Simulation summary

Formula, Method, Remark, Static dielectric constant
a-(Al2O3)0.83(Nb2O5)0.17, r²SCAN, a learned potential made the glass, 11.2
a-(HfO2)0.864(Nb2O5)0.136, r²SCAN, a learned potential made the glass, 18.7